Simulation summary

At the PBEsol level, HfTi3Cr3N7 (I4mm) (remark: not the ground state) shows a K_0 of 273 GPa.

At the TASK level, the (010) surface of Ga2AlP2Sb (Cm) (6.0 Å film) shows an electron affinity χ of 4.58 eV.

According to HISS, a neutral vacancy on the Ir sublattice in TiIrGe (Pnma) (24-atom host supercell) has an electronic DOS in a window of about ±0.4 eV centered on the Fermi energy of 0.395 states/eV per atom.

According to PET-MAD-S 1.6 (machine-learned potential), a neutral vacancy on the F sublattice (2-fold site) in Rb2KPdF6 (I4/m) (30 atoms per supercell, pure elements as reference) has an E_f of 2.93 eV.

At the rMS-RPBEl level, Si2CGe (C2) (remark: doubtful: it includes the strain energy of another functional's geometry) shows a formation enthalpy of 0.17 eV/atom.

At the MACE-MPA-0 (machine-learned potential) level, a P dopant on a N site (site 4 of 4) in In2Ga3AlN6 (R3) (substitution level 1/12) shows a ΔE_sub of 1.33 eV.

At the HSE12s level, Mg3Y3PdCuGa (P3) shows an electronic DOS in a window of about ±0.4 eV centered on the Fermi energy of 0.622 states/eV per atom.

According to PBEsol, the (11-20) surface of Sc2HfIr2 (P-3m1) (8.9 Å film) has a work function Φ of 3.84 eV.